DFT results

InPtRuSb (Cm), +2.4% biaxial strain in (001), no Poisson relaxation | SevenNet-l3i5 (machine-learned potential) | energy relative to the unstrained structure: 17.79 meV per atom | mean in-plane stress (negative in compression): 5.691 GPa
PtSb4 (Ccce) | PET-OMat-S (machine-learned potential) | cell volume per atom: 25.6 Å^3/atom
ordered InTe0.5S0.5 (Fmmm) | DFT-PBE (remark: without LO-TO splitting) | highest optical phonon frequency at Γ: 296 cm-1
NiPt3Si4 (Pm) | LAK | DOS near E_F (about ±0.2 eV): 0.254 states/eV per atom
Na (Im-3m) | WC | DOS near E_F (about ±0.2 eV): 0.465 states/eV per atom | average v_F: 10.51 10⁵ m/s
HgTe (F-43m), +2.4% uniaxial strain along [001] | Stillinger-Weber (force field) | energy relative to the unstrained structure: 1.804 meV per atom | uniaxial stress σ (positive in tension): 0.726 GPa
ordered TiTaSi1.5Ge0.5 (Pmm2), +3.6% (001) biaxial strain | DFT-PBEsol | largest Si–ligand distance in the first coordination shell: 3.056 Å | out-of-plane strain normal to (001): -4.333 %
Ge3S4Se2, 2D form | DFT-PBE (remark: doubtful) | ionization potential: 5.65 eV